Computed values

crystal & symmetry & case & functional & remark & E_core (r_c = b) [eV/Å] \\
\hline
tantalum & Im-3m, #229 & screw dislocation with Burgers vector 1/2⟨111⟩, b = 1/2⟨111⟩, line direction ⟨111⟩, dislocation dipole array with core separation 25 Å & PBEsol & not checked against measurements & 0.199 \\
aluminum & Fm-3m, #225 & Lomer dislocation, Burgers vector 1/2⟨110⟩, line along ⟨110⟩, glide plane (001), core structure: spread on (001), dipole array with cores 42 Å apart & PBEsol & not checked against measurements; the shear moduli aren't converged & 0.232 \\